YRuGa2 (Pnma) was studied in r²SCAN, where its calculated E_gap equals 0.0 eV.
Within anisotropic Eliashberg theory in r2SCAN, Dy3CuO (Cmcm) is found to have an anisotropic Migdal–Eliashberg critical temperature T_c (r²SCAN, SOC-corrected where applicable) of 0.4 K.